DFT (PBEsol) gives L12 YPt3 (Pm-3m) a Drude plasma energy (mean over directions) of 4.997 eV, a resistivity times mean free path, ρλ (mean over directions) of 10.06 10⁻¹⁶ Ω m², a Poisson's ratio (Hill average) of 0.306, a longitudinal speed of sound in a polycrystal of 4.325 km/s, a transverse speed of sound in a polycrystal of 2.285 km/s and an elastic Debye temperature of 297.1 K.

r2SCAN meta-GGA gives BGaP2 (R3m) a mean electron effective mass of 0.31 electron masses.